First-principles data

We ran HSE06 on In₂WO₄ (P3̄m1) and found that its E_form is -1.50 eV atom⁻¹. When Bi₁₃Sb₂ (P3̄m1) is calculated with r2SCAN+rVV10, the E_form is 0.06 eV atom⁻¹. When tricopper antimonide (Cu₃Sb) (P6₃/mmc) is calculated with r²SCAN, the E_form is 0.09 eV atom⁻¹. As measured, Cu3Sb (phase not stated) has a formation enthalpy of -2.5 kcal/mol (298 K). When Al₂Ti₂GeO₉ (R3̄c) is calculated with r²SCAN, the E_form is -2.90 eV atom⁻¹. When SnTa₂MoSe₃S₃ (P6₃) is calculated with HSEsol, the E_form is -0.98 eV atom⁻¹. We ran r²SCAN on GaAlSb₂ (I4̄2d) and found that its E_form is -0.25 eV atom⁻¹. When alpha-lead(II) oxide is calculated with r2SCAN+rVV10, the E_form is -1.27 eV atom⁻¹. Experiment gives it a formation enthalpy of -218.99 kJ/mol (α, red, tetragonal, 298.15 K). We ran r²SCAN on HfVF6 (Fm-3m) and found that its E_form is -3.72 eV atom⁻¹. We ran HSE06 on BeSiO₃ (R3̄c) and found that its E_form is -2.63 eV atom⁻¹. We ran r²SCAN on KInSnP₂ (R3m) and found that its E_form is -0.39 eV atom⁻¹. When gold dioxide (AuO₂) (P4₂/mnm) is calculated with r²SCAN, the E_form is 0.11 eV atom⁻¹. We ran r2SCAN+rVV10 on Dy₆MgSc₂HfS₁₄ (P2/m) and found that its E_form is -2.26 eV atom⁻¹. We ran r²SCAN on GaGePN₄ (R3) and found that its E_form is -0.48 eV atom⁻¹. We ran HSE06+D3 on PtS2 (P-3m1) and found that its E_form is -0.42 eV atom⁻¹. Experiment gives PtS2 (P-3m1) a formation enthalpy of -26 kcal/mol, or -0.376 eV/atom (298 K). When Ca₆FeN₅ (P6₃/mcm) is calculated with r²SCAN, the E_form is -0.95 eV atom⁻¹. When CoBe8Ga (R3m) is calculated with r²SCAN, the E_form is -0.08 eV atom⁻¹.